Calculated properties

When a free-standing (010) slab of antipolar orthorhombic (Pbca) HfO₂ with 6 cation layers (indexed on a 10.0 × 5.2 × 5.0 Å cell, with 2 HF taken up on each face per 50 Å² cell) is calculated with one-shot HSE06 on r²SCAN+rVV10 orbitals and geometries (remark: not checked against measurements; sensitive to the arrangement of H; the k-mesh can miss a band edge), the mean IE of the two faces is 8.46 eV, the depth of the conduction band minimum below the vacuum level, averaged over both faces is 2.42 eV and the theoretical electronic band gap (counting any surface states) is 6.04 eV.